Calculated properties

r²SCAN+rVV10 gives the (11-1) surface of MgRhCuCdSb2 [Cc] a surface energy γ of 1.00 J/m².